- Ti$_{2}$GeWC$_{4}$ (Cm): r²SCAN+rVV10 calculated band gap 0.00 eV
- Sc5P4Se (I4/m): r2SCAN calculated band gap 0.00 eV
- SiS2, (010) film, about 12 Å thick: r2SCAN calculated band gap 2.93 eV
- Y3CoTe (P21/m): SG4 calculated band gap 0.00 eV
- TaNb$_{4}$Fe (C2/m): HSE06 calculated band gap 0.00 eV
- Ca5Li (P-1): HISS calculated band gap 0.00 eV
- Sc$_{6}$Sn$_{2}$N (Fm$\bar{3}$m), (111) surface plane, 15.4 Å thick: r2SCAN calculated band gap 0.00 eV
- Ti$_{2}$TaRh$_{3}$ (P4/mmm), (110) surface plane, 6.2 Å thick: BEEF-vdW calculated band gap 0.00 eV